reaction MoH2Cp2* → MoH2(cyclo[CCHCHCHCH])(Cp)* + H* on Mo(321) precovered with 10.8 O per nm², 1.67 nm² cell
functional: harmonic transition-state theory on r²SCAN+rVV10//rev-vdW-DF2
remark: the same calculation in rev-vdW-DF2 missed its lab check on clean surfaces' barriers; the barrier may be too low, as DFT didn't follow the whole path; the path may rise further; only an estimate, as no saddle converged; may be too fast, as any rise to the separated fragments isn't counted
log10 of the reaction probability per collision from the gas (300 °C, if the layer doesn't block it): 0.0

dissociation of adsorbed MoO₂Br₂ into MoO₂Br* and Br* on Si-terminated Mo₃Si(110) bearing 7.4 CH₃ per nm², 1.35 nm² cell
functional: harmonic transition-state theory on optB88-vdW//rev-vdW-DF2
remark: the same calculation in rev-vdW-DF2 missed its lab check on clean surfaces' barriers; the layer has a lower arrangement that the search missed; the surface itself rearranges; the layer rearranges into a higher form than its reference, and a lower one may exist; may be too fast, as any rise to the separated fragments isn't counted
log10 of the reaction probability per collision from the gas (300 °C, if the layer doesn't block it): -9.4

the reaction Ru(CH2CHCHCH2)(PhEt)* → Ru(PhEt)* + CH2CHCHCH2* on Ru(0001) precovered with 7.5 O per nm², 1.59 nm² cell, PhEt: ethylbenzene
functional: harmonic transition-state theory on optB88-vdW//rev-vdW-DF2
remark: the same calculation in rev-vdW-DF2 missed its lab check on clean surfaces' barriers; the barrier may be far too high, as the path may not begin at the reactant's lowest pose; DFT didn't follow the whole path; the saddle is mainly another motion than the bond's breaking; may be too fast, as any rise to the separated fragments isn't counted
log10 of the reaction probability per collision from the gas (300 °C, if the layer doesn't block it): -0.9

the reaction SiH3N(CH3)2* → N(CH3)2* + SiH3* on Si-terminated CoSi2(111) precovered with 3.4 (EtCp) per nm², 1.49 nm² cell
functional: harmonic transition-state theory on RPBE//rev-vdW-DF2
remark: the layer has a lower arrangement that the search missed; may be too fast, as any rise to the separated fragments isn't counted
log10 of the reaction probability per collision from the gas (300 °C, if the layer doesn't block it): -32.8

reaction Rh(cod)(Cp)* → Rh(cyclo[CH2CH2CHCHCH2CHCHCH])(Cp)* + H* on Rh(211) precovered with 1.1 (Cp) per nm², 1.78 nm² cell, cod: 1,5-cyclooctadiene
functional: harmonic transition-state theory on optB88-vdW//rev-vdW-DF2
remark: the same calculation in rev-vdW-DF2 missed its lab check on clean surfaces' barriers; may be too fast, as any rise to the separated fragments isn't counted
log10 of the reaction probability per collision from the gas (300 °C, if the layer doesn't block it): 0.0

N loss from HCN* to give CH* and N* on the Si-terminated (101̄2) facet of NbSi₂ already carrying 3.9 Cl adatoms per nm², 1.53 nm² cell
functional: harmonic transition-state theory on rev-vdW-DF2
remark: this method missed its lab check on clean surfaces' barriers; the barrier may be far too high, as the path may not begin at the reactant's lowest pose; any barrier to entering the layer is left out
log10 of the reaction probability per collision from the gas (300 °C, if the layer doesn't block it): 0.0

the reaction Ni(CH2CHCH2)(Cp)* → Ni(CH2CHCH2)* + (Cp)* on Ni/Si-terminated NiSi(111) precovered with 2.6 H per nm², 1.16 nm² cell
functional: harmonic transition-state theory on RPBE//rev-vdW-DF2
remark: the barrier may be too high, as the path starts above the reactants' lowest state; the layer rearranges into a higher form than its reference, and a lower one may exist; DFT didn't follow the whole path; may be too fast, as any rise to the separated fragments isn't counted
log10 of the reaction probability per collision from the gas (300 °C, if the layer doesn't block it): -12.5

the reaction Ti(CH3)2Cp2* → Ti(cyclo[CCHCHCHCH])(CH3)2(Cp)* + H* on Si-terminated C54-TiSi2(111) precovered with 8.8 Cl per nm², 1.82 nm² cell
functional: harmonic transition-state theory on optB88-vdW//rev-vdW-DF2
remark: the same calculation in rev-vdW-DF2 missed its lab check on clean surfaces' barriers; the barrier may be far too high, as the path may not begin at the reactant's lowest pose; the surface itself rearranges; counts from the reactant's rearranged layer; the top may be too high, as its layer is in a higher form than the reactant's; may include a further rebuilding of the surface; may be too fast, as any rise to the separated fragments isn't counted
log10 of the reaction probability per collision from the gas (300 °C, if the layer doesn't block it): -21.2

reaction Sc(MeCp)3* → Sc(MeCp)2* + (MeCp)* on Al/Sc-terminated Al3Sc(111) precovered with 2.5 CH3CH(CH2)CH3 per nm², 2.03 nm² cell
functional: harmonic transition-state theory on optB88-vdW//rev-vdW-DF2
remark: the same calculation in rev-vdW-DF2 missed its lab check on clean surfaces' barriers; the barrier may be too high, as the path starts above the reactants' lowest state; any barrier to entering the layer is left out; only an estimate, as no saddle converged; may be too fast, as any rise to the separated fragments isn't counted
log10 of the reaction probability per collision from the gas (300 °C, if the layer doesn't block it): -2.2

the reaction Ir(CH2CHCH2)3* → Ir(CH2CHCH2)2(CH2CCH2)* + H* on Ir(111) precovered with 5.0 O per nm², 1.61 nm² cell
functional: harmonic transition-state theory on r²SCAN+rVV10//rev-vdW-DF2
remark: the same calculation in rev-vdW-DF2 missed its lab check on clean surfaces' barriers; any barrier to entering the layer is left out; may be too fast, as any rise to the separated fragments isn't counted
log10 of the reaction probability per collision from the gas (300 °C, if the layer doesn't block it): 0.0

reaction Si2Cl6* → SiCl2SiCl3* + Cl* on Ni-terminated δ-Ni2Si(100) (axes b < a < c) precovered with 3.8 Cl per nm², 1.05 nm² cell
functional: harmonic transition-state theory on rev-vdW-DF2
remark: this method missed its lab check on clean surfaces' barriers; the layer rearranges into a higher form than its reference, and a lower one may exist; any barrier to entering the layer is left out; DFT didn't follow the whole path; may be too fast, as any rise to the separated fragments isn't counted
log10 of the reaction probability per collision from the gas (300 °C, if the layer doesn't block it): -0.4

SiH₃CH₃(ads) → SiH₂CH₃(ads) + H(ads) on Si-terminated RhSi(011), MnP structure with axes b < a < c, at an F precoverage of 10.1 nm⁻², 1.58 nm² cell
functional: harmonic transition-state theory on rev-vdW-DF2
remark: this method missed its lab check on clean surfaces' barriers; the layer has a lower arrangement that the search missed; the surface itself rearranges; counts from the reactant's rearranged layer; may include a further rebuilding of the surface; the barrier may be too low, as DFT didn't follow the whole path; any barrier to entering the layer is left out
log10 of the reaction probability per collision from the gas (300 °C, if the layer doesn't block it): 0.0

Al(CH₃)₃* → Al(CH₃)₂* + CH₃* on Al-terminated θ-CuAl₂(001) with 6.8 preadsorbed I atoms per nm², 1.46 nm² cell
functional: harmonic transition-state theory on r²SCAN+rVV10//rev-vdW-DF2
remark: the same calculation in rev-vdW-DF2 missed its lab check on clean surfaces' barriers; the surface itself rearranges; the layer rearranges into a higher form than its reference, and a lower one may exist; any barrier to entering the layer is left out; only an estimate, as no saddle converged
log10 of the reaction probability per collision from the gas (300 °C, if the layer doesn't block it): -9.4

H transfer to the surface (SiH₃Cl* → SiH₂Cl* + H*) on the Si-terminated (112) slab of tetragonal WSi₂ with a preadsorbed F layer of 16.9 atoms nm⁻², 1.24 nm² cell
functional: harmonic transition-state theory on optB88-vdW//rev-vdW-DF2
remark: the same calculation in rev-vdW-DF2 missed its lab check on clean surfaces' barriers; the layer has a lower arrangement that the search missed; the barrier may be too high, as the path starts above the reactants' lowest state; the surface itself rearranges; the layer rearranges into a higher form than its reference, and a lower one may exist; may include a further rebuilding of the surface
log10 of the reaction probability per collision from the gas (300 °C, if the layer doesn't block it): -21.6

reaction Ni(Me-amd)2* → Ni(Me-amd)* + Me-amd* on Al/Ni-terminated NiAl(110) precovered with 7.3 CH3 per nm², 1.64 nm² cell, Me-amd: N,N'-dimethylacetamidinate
functional: harmonic transition-state theory on RPBE//rev-vdW-DF2
remark: any barrier to entering the layer is left out; may be too fast, as any rise to the separated fragments isn't counted
log10 of the reaction probability per collision from the gas (300 °C, if the layer doesn't block it): -34.3

reaction TiCpCl3* → Ti(cyclo[CCHCHCHCH])Cl3* + H* on Al-terminated γ-TiAl(110) precovered with 7.3 Cl per nm², 1.37 nm² cell
functional: harmonic transition-state theory on r²SCAN+rVV10//rev-vdW-DF2
remark: the same calculation in rev-vdW-DF2 missed its lab check on clean surfaces' barriers; the surface itself rearranges; the energy of spin polarization is rev-vdW-DF2's; counts from the reactant's rearranged layer; the top may be too high, as its layer is in a higher form than the reactant's; the search may have missed a lower arrangement of the layer; may include a further rebuilding of the surface; the layer is metastable; any barrier to entering the layer is left out; the slab's lower magnetic state isn't used; may be too fast, as any rise to the separated fragments isn't counted
log10 of the reaction probability per collision from the gas (300 °C, if the layer doesn't block it): -5.6

adsorbed SiH₂Cl₂ → adsorbed SiH₂Cl + adsorbed Cl on Co/Si-terminated CoSi(100) bearing 3.2 Me-amd ligands per nm², 1.56 nm² cell, Me-amd: N,N'-dimethylacetamidinate
functional: harmonic transition-state theory on r²SCAN+rVV10//rev-vdW-DF2
remark: the same calculation in rev-vdW-DF2 missed its lab check on clean surfaces' barriers; the layer has a lower arrangement that the search missed; any barrier to entering the layer is left out; the slab's lower magnetic state isn't used
log10 of the reaction probability per collision from the gas (300 °C, if the layer doesn't block it): -3.2

CO₂* → CO* + O* on a CoAl(110) slab (Al/Co-terminated) with a preadsorbed CO coverage of 6.6 nm⁻², 0.91 nm² cell
functional: harmonic transition-state theory on r²SCAN+rVV10//rev-vdW-DF2
remark: the same calculation in rev-vdW-DF2 missed its lab check on clean surfaces' barriers; the layer rearranges into a higher form than its reference, and a lower one may exist; any barrier to entering the layer is left out; the slab's lower magnetic state isn't used
log10 of the reaction probability per collision from the gas (300 °C, if the layer doesn't block it): 0.0

AlI₃(ad) → AlI₂(ad) + I(ad) on Al/Rh-terminated RhAl(110) precovered with PF₃ at 3.0 × 10¹⁴ cm⁻², 1.01 nm² cell
functional: harmonic transition-state theory on RPBE//rev-vdW-DF2
remark: the layer rearranges into a higher form than its reference, and a lower one may exist; no saddle, as the path falls straight to the products; may be too fast, as any rise to the separated fragments isn't counted
log10 of the reaction probability per collision from the gas (300 °C, if the layer doesn't block it): -2.6

Si₂Cl₆* → 2 SiCl₃* reaction on silicon-terminated tetragonal MoSi₂(112) precovered with 9.7 oxygen atoms per nm², 1.24 nm² cell
functional: harmonic transition-state theory on RPBE//rev-vdW-DF2
remark: the surface itself rearranges; counts from the reactant's rearranged layer; the top may be too high, as its layer is in a higher form than the reactant's; the search may have missed a lower arrangement of the layer; may include a further rebuilding of the surface; a lower path may have been missed; only an estimate, as no saddle converged; may be too fast, as any rise to the separated fragments isn't counted
log10 of the reaction probability per collision from the gas (300 °C, if the layer doesn't block it): -32.2

reaction CO* → C* + O* on Si-terminated NiSi2(111) precovered with 7.8 CO per nm², 1.15 nm² cell
functional: harmonic transition-state theory on RPBE//rev-vdW-DF2
remark: the layer has a lower arrangement that the search missed; the surface itself rearranges; the layer is metastable
log10 of the reaction probability per collision from the gas (300 °C, if the layer doesn't block it): -19.7

dissociation of adsorbed cyclopentadienylaluminium dichloride into adsorbed AlCpCl and an adsorbed Cl atom on the (110) surface of Al/Ru-terminated RuAl
functional: harmonic transition-state theory on optB88-vdW//rev-vdW-DF2
remark: the same calculation in rev-vdW-DF2 missed its lab check on barriers
log10 of the reaction probability per collision from the gas (300 °C): 0.0

the reaction AlI3* → AlI2* + I* on Al-terminated Al3Ti(110) precovered with 3.6 CH3CH(CH3)O per nm², 1.4 nm² cell
functional: harmonic transition-state theory on optB88-vdW//rev-vdW-DF2
remark: the same calculation in rev-vdW-DF2 missed its lab check on clean surfaces' barriers; the saddle has no imaginary mode on a rigid slab; the layer rearranges into a higher form than its reference, and a lower one may exist; any barrier to entering the layer is left out; may be too fast, as any rise to the separated fragments isn't counted
log10 of the reaction probability per collision from the gas (300 °C, if the layer doesn't block it): 0.0

HCl* → Cl* + H* on Si-terminated IrSi(011) (b < a < c setting) with 12.7 F/nm² preadsorbed, 1.57 nm² cell
functional: harmonic transition-state theory on RPBE//rev-vdW-DF2
remark: the layer has a lower arrangement that the search missed; the surface itself rearranges; counts from the reactant's rearranged layer; the search may have missed a lower arrangement of the layer; may include a further rebuilding of the surface; the layer is metastable; any barrier to entering the layer is left out; only an estimate, as no saddle converged
log10 of the reaction probability per collision from the gas (300 °C, if the layer doesn't block it): -8.6